DFT results

gas-phase DEA reaction WCl2Br3 + e⁻ → WClBr3⁻ + Cl by r2SCAN-D4//ωB97X-D3(BJ) (remark: not checked against measurements) => 0 K thermochemical threshold energy 0.77 eV
amorphous MoO3, OH coverage 4.1 nm⁻² (native MoOx model), tricarbonyl(2,3-dimethylbutadiene)ruthenium adsorbed, 1.46 nm² periodic slab, gas held at 10 Pa by transition-state theory on optB88-vdW//r2SCAN+rVV10 (remark: not checked against measurements; an electron probably moves on adsorption; one patch of a glass that a learned potential made) => log10(equilibrium coverage) of the molecularly adsorbed species at 250 °C, as a fraction of sites and with reactions neglected -4.5
gas-phase dissociative electron attachment e⁻ + GaH2Et → GaHEt + H⁻ by PBE0-D3(BJ)//ωB97X-D3(BJ) (remark: not checked against measurements) => 0 K thermochemical threshold energy 2.68 eV
the gas-phase ligand exchange ScCl3 + SiH3N(CH3)2 → Sc(N(CH3)2)Cl2 + SiH3Cl by collision-limit rate theory on PBE0-D3(BJ)//ωB97X-D3(BJ) (remark: not checked against measurements; no saddle was found, and the real rate may be far lower; the pair may be trapped as a complex) => upper bound on log10 k_HPL at 100 °C (k in cm³/molecule/s) -14.9, upper bound on log10 k_HPL at 200 °C (k in cm³/molecule/s) -13.8, upper bound on log10 k_HPL at 300 °C (k in cm³/molecule/s) -13.1, upper bound on log10 k_HPL at 400 °C (k in cm³/molecule/s) -12.6
the gas-phase dissociative electron attachment e⁻ + MoCl(NMe2) → Mo(NMe2) + Cl⁻ by CCSD(T)//ωB97X-D3(BJ) (remark: not checked against measurements) => 0 K thermochemical threshold energy 1.12 eV
InGaZnO4 (R3m) doped with hafnium to 7.7×10²⁰ atoms/cm³ (6.25% of the zinc sites), crystal with separate Ga and Zn layers, neutral dopants in a periodic supercell, undoped r2SCAN lattice parameters, without SOC by TASK on r2SCAN geometries (remark: not checked against measurements) => rms electron–defect scattering matrix element of the dopant multiplied by supercell volume Ω, for q = 0.60 Å⁻¹ at 1.09 eV from the conduction band edge 23 eV Å³
reaction 1/2 [RhCl(CO)2]2(g) + HCHO(g) → Rh(s) + 3 CO(g) + 1/2 H2(g) + HCl(g) by ωB97M(2) with measured sublimation enthalpies (remark: the same calculation in ωB97M-V missed its lab check) => heat of reaction at 298 K (ΔH) 1.09 eV
bixbyite In2O3 (Ia-3, #206), N–Si complex (N_{O}–Si_{In}), charge +1, spin 1/2, on the In site with 6 O at a mean 2.19 Å, about C1 symmetry, nucleus: O with 1 Si at 1.68 Å and 2 In at 2.44 to 2.45 Å, 2.86 Å from the atom with the most spin by r2SCAN on HSE06 geometries (remark: this charge is never the stable one) => ¹⁷O quadrupole coupling constant -4.46 MHz, local spin population from Voronoi analysis 0.026 electrons
gaseous Pd(hfac)2, name: bis(hexafluoroacetylacetonato)palladium by ωB97X-D3(BJ) => q_Hirshfeld(Pd) 0.70 e, Hirshfeld charge on each hexafluoroacetylacetonato ligand -0.35 e
pristine monoclinic ZrO2(-111), surface O atom (bonded to O and 3 Zr; 2.5 Å below the adsorbate-free surface's top heavy atom; O-O 1.48 Å, O-Zr 2.20 to 2.68 Å) beside reacted F2 (split into 2 × F (on Zr)), adsorption density 0.75 nm⁻² by r2SCAN on r2SCAN+rVV10 geometries (remark: other products may be lower) => ground-state q_Bader(O) -0.68 e
Si0.5Ge0.5(100)-(2×1) slab with one Cl adsorbed on each atom of the surface dimers, GeH4 adsorbed, slab cell with a surface area of 1.22 nm² by r2SCAN+rVV10 (remark: not checked against measurements; one random arrangement of the alloy) => energy of molecular adsorption, with negative values meaning bound -0.14 eV
NH2/NH-terminated β-Si3N4(0001) (6.0 NH2/nm², 6.0 NH/nm²), etch step (*N)2(*NH)HfF + HF(g) + H2O(g) → (*N)2HfF2···*NH2 + H2O(g) (HF adding across the Hf-N back bond (to *NH), with H2O as the proton's relay; Hf in place of the reacting Si atom; the site also has a dative bond to *NH), 1.50 nm² slab model by HSE06-D3(BJ)//r2SCAN+rVV10 (remark: not checked against measurements) => total adsorption energy of the two co-adsorbed reactants (negative for exothermic adsorption) -1.16 eV, reaction energy from separated reactants to separated products -1.52 eV, E(adsorbed products) − E(separated reactants) -1.88 eV, desorption energy E_des of the volatile product 0.36 eV
antipolar orthorhombic (Pbca) Hf0.5Zr0.5O2 co-doped with 3.12 cat.% Y and 3.12 cat.% Ta, cell and ions relaxed to zero stress, single Hf15Zr15YTaO64 SQS cell by r2SCAN+rVV10 (remark: not checked against measurements) => pseudocubic lattice parameter, shortest axis 5.017 Å, median of the three pseudocubic lattice parameters 5.071 Å, longest pseudocubic lattice constant 5.241 Å
amorphous Ga-Zn oxide (Ga:Zn = 2:1), O atom (bonded to 2 Ga and 1 Zn at 1.86 to 1.98 Å), defect-free, quenched sample 1 by r²SCAN (remark: such values missed their lab check; a learned potential made the glass) => ¹⁷O quadrupole coupling C_Q (eQV_zz/h) 3.67 MHz, asymmetry parameter of the nuclear quadrupole interaction 0.65
F* on a-HfO2, OH density 6.7 nm⁻², 0.84/nm² coverage by HSE06-D3//r2SCAN+rVV10 (remark: not checked against measurements; one small patch, and a learned potential made the glass) => adsorption energy E_ads (negative = exothermic) -2.60 eV, adsorption energy relative to ½ F2 -1.82 eV
SiH3N(CH3)2/Mo(110) by optB88-vdW//rev-vdW-DF2 (remark: the same calculation in rev-vdW-DF2 missed its lab check; some starts fell apart, so it may be short-lived) => E_ads (negative if bound) -2.87 eV, E_form using CH4, NH3, SiH4 and H2 gases as references -1.29 eV
amorphous In-Ga-O with In:Ga = 1:1, O atom (neighbours Ga at 1.81 Å (which has 4 O), Ga at 1.83 Å (4 O), In at 2.19 Å (6 O); 1.63 Å from the defect) at an O vacancy (charge +2; the missing O was bonded to 1 In and 3 Ga; nearest metals In at 2.0 Å, Ga at 2.3 Å, Ga at 2.5 Å, Ga at 2.6 Å and Ga at 2.9 Å) by HSE06 ΔSCF on r2SCAN geometries (remark: not checked against measurements; a learned potential made the glass; without the cell's charged background, about 0.2 eV higher per unit of positive charge) => O 1s core-level shift (CLS) from the mean O binding energy in the pristine film 0.46 eV
Σ51 (551)[1-10] symmetric tilt grain boundary in CsCl-type RhAl by r²SCAN => d_min(Al-Al) 2.50 Å, minimum Al–Rh separation 2.36 Å, d_min(Rh-Rh) 2.76 Å
bare MgO(100), surface Mg atom (bonded to 4 O, and to 2 F of the adsorbate; 0.2 Å above the adsorbate-free surface's top heavy atom) beside reacted F2 (split into 2 × F (on Mg)), coverage 0.71 per nm² by HSE06 ΔSCF on r2SCAN+rVV10 geometries (remark: its lab check passed, but had no case like this; its calibration, in a metal, may not carry over; other products may be lower) => Mg 2p3/2 BE (vs. E_vac of the adsorbate-free surface, one-point calibration to experiment) 54.20 eV
Sn⁺ + CF3 + 2e⁻ product channel in the electron ionization of gas-phase Sn(CF3) by ωB97M-V//ωB97X-D3(BJ) (remark: not checked against measurements) => 0 K thermochemical threshold energy 9.40 eV
amorphous Ga-Zn oxide (Ga:Zn = 1:1), O atom (bonded to 2 Ga and 1 Zn; to 2 Ga and 2 Zn without the defect; 3.83 Å from the defect) at interstitial H (charge -1; as a hydroxyl; nearest metals Ga at 2.2 Å, Ga at 2.4 Å, Zn at 2.4 Å, Zn at 2.6 Å and Zn at 2.7 Å) by r²SCAN (remark: not checked against measurements; a learned potential made the glass; metals trap two of the electrons, and in HSE06 such forms are almost never as stable as charge +1; includes a lasting rearrangement of the glass; without the cell's charged background, about 0.2 eV higher per unit of positive charge; with the core hole its sign may differ) => initial-state O 1s core-level binding energy shift relative to the O average in the defect-free film 0.02 eV, initial-state ΔBE(O 1s) vs. the same atom without the defect -0.09 eV
a-In–Ga–Zn–O with cation ratio In:Ga:Zn = 4:2:3, O atom (bonded to 3 In and 1 Zn; 3.54 Å from the defect) at interstitial H (charge -1; as a hydroxyl; nearest metals Zn at 2.4 Å, Zn at 2.4 Å, Ga at 2.5 Å, Zn at 2.6 Å and Ga at 2.8 Å) by r²SCAN (remark: not checked against measurements; a learned potential made the glass; it may ionize in a larger cell; metals trap two of the electrons, and in HSE06 such forms are almost never as stable as charge +1; without the cell's charged background, about 0.2 eV higher per unit of positive charge; with the core hole its sign may differ) => initial-state O 1s core-level binding energy shift relative to the O average in the defect-free film 0.12 eV, initial-state ΔBE(O 1s) vs. the same atom without the defect -0.17 eV
α-cristobalite SiO2(101) with 4.9 single silanols per nm², C atom (in a molecule with no bond to the surface; bonded to 3 H and C; one of 3 alike) of intact adsorbed (2,4-dimethylpentadienyl)(ethylcyclopentadienyl)ruthenium, coverage 0.61 per nm² by PBEsol ΔSCF on r2SCAN+rVV10 geometries (remark: not checked against measurements) => core-level C 1s binding-energy shift (relative to C bonded to 3 H and C in gaseous Ru(EtCp)(dmpd), 1.50 Å from its heavy neighbour) -0.09 eV
CC(O)CHC(CF2)O* fragmentation step giving CHC(CF2)O* + CCO* on an Cu(111) slab by RPBE//rev-vdW-DF2 (remark: not checked against measurements) => reaction energy with each species adsorbed separately -0.57 eV
Ca-doped polar orthorhombic ZrO2 (Pca2₁) with Ca on 3.12% of cation sites and charge-compensating vacancies on 1.56% of O sites, lattice-matched to the polar phase's (001) plane under -1% biaxial strain, own minimum-energy orientation, cation disorder from a single Zr31CaO63 SQS by r2SCAN+rVV10 (remark: not checked against measurements) => pseudocubic lattice parameter, shortest axis 5.014 Å, median of the three pseudocubic lattice parameters 5.137 Å, longest pseudocubic lattice constant 5.220 Å
otherwise Cl-covered Si(001)-2×1, reaction Ga(C2H5)3(g) → Ga(C2H5)2* + C2H5* (dissociative adsorption) at the two atoms of one dimer (bare Si and bare Si), 2.36 nm² cell by HSE06-D3(BJ)//r2SCAN+rVV10 with a ωB97M-V cluster correction (remark: not checked against measurements) => reaction energy relative to the separated reactants -3.06 eV
the gas-phase dissociative electron attachment e⁻ + ZrF3(OH) → ZrF2(OH) + F⁻ by r2SCAN-D4//ωB97X-D3(BJ) (remark: not checked against measurements) => 0 K thermochemical threshold energy 3.41 eV
step Ni(CH3CH(CH3)NC(CH2)NCH(CH3)CH3)* → Ni* + CH3CH(CH3)NC(CH2)NCH(CH3)CH3* on the (111) face of NiSi, Ni/Si-terminated by optB88-vdW//rev-vdW-DF2 (remark: the same calculation in rev-vdW-DF2 missed its lab check) => intrinsic activation energy of the surface step, from the adsorbed reactant 0.71 eV
clean C54-TiSi2(001) slab, surface Si atom (bonded to 2 Si and 3 Ti, and to 2 Si of the adsorbate; 0.1 Å below the adsorbate-free surface's top heavy atom) beside reacted Si2Cl6 (split into Cl2Si2 (on Si and Ti), 3 × Cl (on Ti) and Cl (on Si and Ti)), adsorption density 0.64 nm⁻² by r2SCAN+rVV10 (remark: the thin slab distorts; the surface is metastable, as it has a lower form; other products may be lower) => Si-Si bond length (min) 2.40 Å, Si-Si bond length (max) 2.45 Å, minimum bond distance r_min(Si–Ti) 2.55 Å, length of the longest silicon–titanium bond 2.61 Å, shortest bond length Si-Si (to the adsorbate) 2.40 Å, longest bond length Si-Si (to the adsorbate) 2.50 Å
clean W(110) surface, Xe atom (bonded to W of the surface) of reacted XeF2 (split into Xe (on W) and 2 × F (on W)), adsorption density 0.88 nm⁻² by RPBE ΔSCF on r2SCAN+rVV10 geometries (remark: not checked against measurements; other products may be lower) => Xe 3d5/2 BE shift from Xe with 2 bonded F neighbors in XeF2 vapor (WF of the adsorbate-free surface added) -4.53 eV
C (Fd-3m, #227), relaxed [111] tensile loading at a fixed hydrostatic pressure of 4 GPa, with the pressurized crystal as the stress and strain reference by r²SCAN => length of the most stretched C–C bond at 0% tensile strain 1.536 Å, length of the most stretched C–C bond at 1% tensile strain 1.551 Å, length of the most stretched C–C bond at 2.5% tensile strain 1.575 Å, length of the most stretched C–C bond at 5% tensile strain 1.617 Å, length of the most stretched C–C bond at 7.5% tensile strain 1.664 Å, length of the most stretched C–C bond at 10% tensile strain 1.718 Å
Ga dangling bond (two As and one O neighbours) near the interface of Al2O3 on Ga-terminated GaAs(001), 0.8 Å into the GaAs from interface 1, the upper cation-terminated (001) face of GaAs against Al2O3, total charge 0, reaction: Ga• + HF → Ga-F + H by HISS (remark: one path at one site in one model; the released atom ends up bonded, not free; an end point may not be fully relaxed; not checked against measurements) => forward energy barrier 0.05 eV, reverse activation energy 1.15 eV, energy difference between final and initial states, E_f − E_i -1.10 eV